Computed values

Crystal  Space group  System  Method  Remark  Result
C14H4S12  P-1  +3% uniaxial strain along [010], other dimensions held  M06-HF  doubtful: the cells may differ in a second way, such as a distortion that only some of them made, so their differences needn't come from the stated change  theoretical smallest direct gap 7.143 eV
Hf$_{3}$TiS$_{8}$  -  two-dimensional crystal, +3% biaxial strain in its plane  HSE06  -  electron affinity χ 5.30 eV
IrFeZn$_{6}$  Pmm2, orthorhombic  -  PBEsol  not the ground state  magnetic moment per atom 0.23 μB/atom
NaAl2S3I  Cm  on the lattice of AgAl2S3I  HSE06+BSE  -  binding energy E$_{bind}$ of the lowest momentum-direct exciton 0.707 eV